Calculated properties

We ran DFT (PBE) on the (0 1 0) TiMo2 surface (space group Fmmm) (11.4 Å slab) and found that its mean distance to the nearest neighbour is 2.693 Å, its distance between the film's outermost nuclei is 9.172 Å and its shortest distance between two atoms is 2.650 Å. We ran DFT (PBE) on the (0 0 1) Cu2Ni3Sn2 surface (space group C2/m) (9.7 Å slab) and found that its mean distance to the nearest neighbour is 2.449 Å, its distance between the film's outermost nuclei is 8.088 Å and its shortest distance between two atoms is 2.383 Å.